First-principles data

HSE06 hybrid DFT predicts that full-Heusler TiRu2Ge (110) (10.6 Å thin film) has a DOS near EF (about ±0.2 eV) of 0.260 states/eV per atom.
DFT-LDA predicts that L10 TaIr (110) (10.1 Å thin film) has a DOS near EF (about ±0.2 eV) of 0.963 states/eV per atom.